{"formula": "bare (10-10) surface of GaN", "case": "etch step *GaBr + HBr(g) → *GaBr-Br + H (on 1 N), where Br is shared with Ga (HBr splitting its H-Br bond; once the site has reacted with 1 HBr), lateral cell size: 0.99 nm²", "xc": "rev-vdW-DF2//r2SCAN+rVV10", "remark": "not checked against measurements; other bonds change too; the product isn't quite the equation's", "reaction energy from separated reactants to product [eV]": -2.56}
{"formula": "elementary step N2* → 2 N* on the Al/Co-terminated (110) surface of CoAl bearing 5.5 preadsorbed Al(CH3) per nm²", "case": "periodic surface cell of 0.91 square nanometres", "xc": "optB88-vdW//rev-vdW-DF2", "remark": "not checked against measurements", "reaction energy E_rxn, non-interacting separate adsorbates [eV]": 0.04}
{"formula": "the reaction cyclo[C(CH2CH3)(O)CHCCHCH]* → cyclo[C(CH2CH3)(O)CHCCCH]* + H* on Ir(100)", "xc": "rev-vdW-DF2", "remark": "not checked against measurements", "reaction energy E_rxn, non-interacting separate adsorbates [eV]": -0.08}
{"formula": "the reaction SiFI2* → SiFI* + I* on Ni/Si-terminated NiSi(010) (axes b < a < c)", "xc": "optB88-vdW//rev-vdW-DF2", "remark": "not checked against measurements", "reaction energy E_rxn, non-interacting separate adsorbates [eV]": -0.82}